Task: estimate the r2SCAN+rVV10//rev-vdW-DF2 result for the reaction Hf(NH2)Cp2Cl2* → Hf(HCl)Cp2(NH)Cl* on Hf/N-terminated HfN(100) (remark: the same calculation in rev-vdW-DF2 missed its lab check; an adsorbate's ring lies on the surface, and has nearly left its metal; the path's real top is probably higher; only an estimate, as no saddle converged).
Answer: activation barrier from the adsorbed reactant 2.73 eV

Q: What does r2SCAN on r2SCAN+rVV10 geometries give for a free-standing (101) slab of polar orthorhombic (Pca21) ZrO2 with 6 cation layers (polar axis c, with 3 H2O taken up on each face and 1 × (H⁺ taken off on the positive face and H⁺ added on the negative face) per 37 Å² cell) (remark: not checked against measurements; sensitive to the arrangement of H)?
A: The vacuum level at the polarization's positive face minus that at its negative face is -0.33 eV.

Q: What does rev-vdW-DF2 give for the dissociation of adsorbed SiHCl3 into adsorbed SiCl3 and H on F-covered, Si-terminated tetragonal MoSi2(112) (14.5 F nm⁻²) (1.24 nm² cell) (remark: this method missed its lab check on clean surfaces' barriers; the layer has a lower arrangement that the search missed; the surface itself rearranges; the layer rearranges into a higher form than its reference, and a lower one may exist; may include a further rebuilding of the surface)?
A: The energy of the transition state relative to the gas-phase reactant is 1.25 eV and the energy of the transition state less that on the clean surface, both relative to the gas is 1.15 eV.

Task: estimate the ωB97M-V/C-PCM//B3LYP-D4 result for the aqueous cleavage of the Si-Si bond of SiF2-Si on an edge of a ten-atom cage cut from silicon and capped with H, as on a (100) face (a cluster model of silicon) by F⁻ (3 further explicit waters, etchant at 1 mol/L, associative path) (remark: this method missed its lab check; the change with temperature is unreliable).
Answer: log10 of the Eyring rate per bond in s⁻¹ (80 °C, 1 mol/L of etchant) 6.1

Q: What does DFT (PBEsol) give for Sr-doped polar orthorhombic Hf0.5Zr0.5O2 (Pca2₁) with Sr on 3.12% of cation sites and charge-compensating vacancies on 1.56% of O sites (clamped to the polar phase's (001) plane at +2% biaxial strain, in its own lowest orientation, one quasi-random Zr16Hf15SrO63 cell) (remark: not checked against measurements)?
A: The shortest edge of the pseudocubic cell is 4.983 Å, the middle edge of the pseudocubic cell is 5.141 Å and the longest edge of the pseudocubic cell is 5.358 Å.

Task: estimate the LAK on r2SCAN geometries result for an O atom (bonded to 2 In and 2 Zn at 1.98 to 2.19 Å) in amorphous In-Zn oxide (In:Zn = 1:1) (defect-free, quenched sample 6) (remark: such values missed their lab check; a learned potential made the glass).
Answer: quadrupole coupling C_Q of ¹⁷O 2.58 MHz

Task: estimate the r2SCAN ΔSCF result for a Ga atom (neighbours O at 1.82, 1.84, 1.85 and 1.88 Å; nearest metal In at 3.09 Å) in amorphous InGaZnO_x (In/Ga/Zn molar ratio 4/1/1) (defect-free, quenched sample 5) (remark: not checked against measurements; a learned potential made the glass).
Answer: core-level Ga 2p binding-energy shift (relative to its element's mean in the defect-free film) 0.08 eV

Task: estimate the DD-PBE0 on HSE06 geometries result for Y-site Cu in bixbyite Y2O3 (charge +2, spin 1, on the Y site with 6 O at a mean 2.28 Å, about C1 symmetry, nucleus: Cu with 4 O at 1.85 to 1.90 Å, part of the defect, 3.05 Å from the atom with the most spin) (remark: a lower, rearranged state exists).
Answer: net spin on the atom (in its Voronoi cell) -0.004 electrons

Task: estimate the r2SCAN meta-GGA result for an O atom (bonded to 3 In and 1 Zn; 3.09 Å from the defect) at an O vacancy holding one H (charge +1; as H on metal; the missing O was bonded to 2 In and 1 Zn; nearest metals Zn at 1.9 Å, In at 2.2 Å, In at 2.6 Å, Zn at 2.7 Å and In at 3.3 Å) in amorphous InZnO_x (In/Zn = 5/1) (remark: not checked against measurements; a learned potential made the glass; includes a lasting rearrangement of the glass; without the cell's charged background, about 0.2 eV higher per unit of positive charge; with the core hole its sign may differ).
Answer: initial-state O 1s binding-energy shift (relative to its element's mean in the defect-free film) 0.32 eV and initial-state O 1s binding-energy shift (relative to the same atom without the defect) 0.01 eV

Task: estimate the HSE06 ΔSCF on r2SCAN+rVV10 geometries result for an O atom (bonded to O and 2 Hf of the surface) of adsorbed atomic O on pristine monoclinic HfO2(001) (coverage 0.95 per nm²) (remark: not checked against measurements; the surface is metastable, as it has a lower form; less sure, as electrons probably drifted into a level that the hole pulls down).
Answer: core-level O 1s binding-energy shift (relative to O bonded to 2 H in gaseous H2O) -1.98 eV

Task: estimate the harmonic transition-state theory on RPBE//rev-vdW-DF2 result for the splitting of surface-bound MoO2Br2 into adsorbed MoO2Br and one bromine adatom on the silicon-terminated (110) face of Mo3Si precovered with 5.9 iodine atoms per square nanometer (1.35 nm² cell) (remark: the layer rearranges into a higher form than its reference, and a lower one may exist; the barrier may be far too high, as the path may not begin at the reactant's lowest pose; only an estimate, as no saddle converged; may be too fast, as any rise to the separated fragments isn't counted; the reactant is unbound in this method, so this means little).
Answer: log10 of the forward rate constant in s⁻¹ (200 °C) 8.4, log10 of the forward rate constant in s⁻¹ (300 °C) 9.1 and log10 of the forward rate constant in s⁻¹ (400 °C) 9.6

Task: estimate the RPBE + harmonic transition-state theory on rescaled r2SCAN geometries and vibrations result for diffusion of interstitial F in WSi2 (space group I4/mmm) (in the fastest direction, within the (001) plane, under 1 bar of F2, as if the solution stayed dilute and no compound formed) (remark: not checked against measurements).
Answer: log10 of the permeability in atoms/(m s) (100 °C) -28.8, log10 of the permeability in atoms/(m s) (400 °C) -8.0 and log10 of the permeability in atoms/(m s) (800 °C) 1.8

Q: What does r2SCAN meta-GGA give for an O atom (bonded to 3 In and 1 Zn; 3.19 Å from the defect) at an O vacancy holding one H (charge -1; as H on metal; the missing O was bonded to 1 In, 1 Ga and 1 Zn; nearest metals Zn at 1.9 Å, Ga at 1.9 Å, In at 2.2 Å, Ga at 3.2 Å and In at 3.7 Å) in amorphous In-Ga-Zn oxide (In:Ga:Zn = 3:2:1) (remark: such values missed their lab check; a learned potential made the glass; metals trap two of the electrons, and in HSE06 such forms are almost never as stable as charge +1)?
A: The quadrupole coupling C_Q of ¹⁷O is 2.53 MHz and the field-gradient asymmetry η is 0.50.

Q: What does r2SCAN meta-GGA give for the V_Si defect at the 90° Shockley partial with C core in SiC (space group F-43m) (Burgers vector 1/6⟨112⟩, line along ⟨110⟩, glide plane (111), core structure: glide set, with the double-period reconstruction, one defect per 12.3 Å of line) (remark: not checked against measurements; a neighbour fills the vacancy at the core or in the bulk)?
A: The transition level above the bulk valence band (+2/+1, at the core) is 0.58 eV and the transition level above the bulk valence band (+1/0, at the core) is 0.99 eV.

Q: What does r2SCAN ΔSCF on r2SCAN+rVV10 geometries give for an F atom (bonded to C; F-C 1.40 Å; one of 2 alike) of intact adsorbed hexafluorobutadiene on bare GaAs(110) surface (coverage 0.74 per nm²) (remark: its lab check passed, but had no case like this)?
A: The core-level F 1s binding energy (from the vacuum level of the adsorbate-free surface, calibrated to one measured line) is 690.84 eV.

Q: What does ωB97M-V/SMD//B3LYP-D4 give for water attack facilitated by NH3(aq) on the SiN_x model cluster Si(NHSiH3)(NH2)2-NH2 with rupture of the Si–N bond (3 further explicit waters, etchant at 1 mol/L, associative path) (remark: this method missed its lab check; ωB97M-V's Si-N barriers are far below those from measured etch rates)?
A: The Gibbs energy barrier at 25 °C (largest rise from the reactants or any minimum reached first) is 68.9 kJ/mol, the log10 of the Eyring rate per bond in s⁻¹ (25 °C, 1 mol/L of etchant) is 0.7 and the log10 of the second-order Eyring rate constant per bond in L mol⁻¹ s⁻¹ (25 °C, dilute limit) is 0.7.

Task: estimate the r2SCAN meta-GGA result for S in bcc W at the Σ = 3 symmetric tilt boundary, GB plane (112), rotation axis [1-10] (substituting on the most open W site, one solute atom per 0.74 nm²) (remark: this method missed its lab check).
Answer: segregation energy from a substitutional site in bulk W (negative if bound) -0.16 eV

Task: estimate the LAK on r2SCAN geometries result for an O atom (bonded to 3 In at 2.10 to 2.11 Å) in amorphous InGaO_x (In/Ga = 1/2) (defect-free, quenched sample 6) (remark: such values missed their lab check; a learned potential made the glass).
Answer: quadrupole coupling C_Q of ¹⁷O 2.69 MHz

Task: estimate the r2SCAN with a full core hole result for an O atom (neighbours Ga at 2.01 Å (which has 5 O), In at 2.04 Å (5 O), Ga at 2.08 Å (5 O), Ga at 2.18 Å (5 O)) in amorphous In-Ga-Zn oxide (In:Ga:Zn = 2:3:1) (defect-free, quenched sample 1, 1 eV broadening, energy scale calibrated to ZnO's measured peak) (remark: not checked against measurements; a learned potential made the glass).
Answer: peak cross-section of the O K-edge absorption (1st of 3 peaks) 1.27 Mb, peak cross-section of the O K-edge absorption (2nd of 3 peaks) 0.68 Mb and peak cross-section of the O K-edge absorption (3rd of 3 peaks) 0.54 Mb

Q: What does LAK ΔSCF on r2SCAN geometries give for an O atom (of a hydroxyl; neighbours Zn at 2.05 Å (which has 5 O), In at 2.21 Å (5 O), In at 2.50 Å (7 O); H at 0.979 Å; 0.98 Å from the defect) at interstitial H (charge -1; as a hydroxyl; nearest metals Zn at 2.6 Å, In at 2.9 Å, In at 2.9 Å, Ga at 3.0 Å and In at 3.1 Å) in amorphous In-Ga-Zn oxide (In:Ga:Zn = 3:1:1) (remark: a learned potential made the glass; it may ionize in a larger cell; metals trap two of the electrons, and in HSE06 such forms are almost never as stable as charge +1; without the cell's charged background, about 0.2 eV higher per unit of positive charge)?
A: The core-level O 1s binding-energy shift (relative to its element's mean in the defect-free film) is 0.45 eV.

Task: estimate the LAK on r2SCAN geometries result for an In atom (bonded to 6 O at 2.10 to 2.24 Å) in amorphous InGaZnO_x (In/Ga/Zn molar ratio 10/1/1) (defect-free, quenched sample 7) (remark: such values missed their lab check, which had only other elements; a learned potential made the glass).
Answer: quadrupole coupling C_Q of ¹¹⁵In 224 MHz

Q: What does DFT-LDA give for polar orthorhombic (Pca21) Hf0.5Zr0.5O2 with Mg on 3.12% of the cation sites, compensating vacancies on 1.56% of the O sites and uncompensated vacancies on 1.56% of the O sites (stress-free, one quasi-random Zr16Hf15MgO62 cell, uniform polarization reversal with oxygen crossing the cation planes, through Pbcm) (remark: not checked against measurements)?
A: The switching barrier is 139.3 meV per formula unit, the energy of the reversed state relative to the start, with the dopants left in place is 7.7 meV per formula unit and the spontaneous polarization (half the charge switched along c) is 66.3 μC/cm².

Q: What does RPBE//rev-vdW-DF2 give for the splitting of surface-bound BHN(C(CH3)(NCH3))(CH3) into surface-bound BN(C(CH3)(NCH3))(CH3) and one hydrogen adatom on the (10-11) face of ruthenium?
A: The activation barrier from the adsorbed reactant is 0.07 eV.

Q: What does RPBE//rev-vdW-DF2 give for the reaction Ir(CH2CHCH2)(CO)3(g) + 17/2 O3(g) → Ir(s) + 3 CO2(g) + 3 CO(g) + 17/2 O2(g) + 5/2 H2O(g) (remark: this method missed its lab check, putting depositions too far uphill)?
A: The electronic reaction energy is -28.36 eV, the reaction free energy with each gas at 1 bar (200 °C) is -33.39 eV, the reaction free energy with each gas at 1 bar (300 °C) is -34.45 eV and the reaction free energy with each gas at 1 bar (400 °C) is -35.47 eV.